First-principles data

gas-phase dissociation Mo(NtBu)2Br2⁺ → Mo(NtBu)Br2⁺ + NtBu by ωB97M-V//ωB97X-D3(BJ) (remark: not checked against measurements; the double hybrid and the other functionals disagree) → ΔE_diss(0 K) 3.89 eV
gas-phase dissociation Ni(dmap)⁻ → Ni + dmap⁻, dmap: 1-dimethylamino-2-propoxo by ωB97M-V//ωB97X-D3(BJ) (remark: not checked against measurements; the double hybrid and the other functionals disagree; a ground state's spin is unsure) → ΔE_diss(0 K) 2.21 eV
the gas-phase dissociation ZrCpCl2⁻ → ZrCpCl + Cl⁻ by ωB97M-V//ωB97X-D3(BJ) (remark: not checked against measurements; a ground state's spin is unsure) → ΔE_diss(0 K) 2.51 eV
gas-phase dissociation Hf(EtCp)(NMe2)⁻ → Hf(NMe2) + EtCp⁻ by ωB97M-V//ωB97X-D3(BJ) (remark: not checked against measurements) → ΔE_diss(0 K) 2.73 eV
unimolecular decomposition SiHClI⁻ → Cl + SiHI⁻ in vacuum by ωB97M-V//ωB97X-D3(BJ) (remark: not checked against measurements) → ΔE_diss(0 K) 4.51 eV
formation of the H⁺ fragment ion from gaseous IrO2H2⁺ by neutral loss of IrO2H by ωB97M-V//ωB97X-D3(BJ) (remark: not checked against measurements; unsure, as CCSD(T) disagrees) → ΔE_diss(0 K) 5.90 eV
breakup of the free BH(NH2)⁻ ion into separated BH and NH2⁻ fragments by ωB97M-V//ωB97X-D3(BJ) (remark: not checked against measurements; more diffuse functions might bind the anion more; the ion is at best metastable) → ΔE_diss(0 K) 4.23 eV
anion dissociation (WOF4⁻ → WOF3 + F⁻, gas phase) by ωB97M-V//ωB97X-D3(BJ) (remark: not checked against measurements) → ΔE_diss(0 K) 4.63 eV